Formula  Space group  Case  Functional  Lowest optical-branch frequency at the BZ center (negative for an imaginary mode) [cm⁻¹]
ordered InP$_{0.5}$As$_{0.5}$  #115  +1% biaxial strain parallel to (100)  LDA  60.58
TaNb  Cmmm  +0.75% shear strain between [010] and [001]  PBEsol  116.8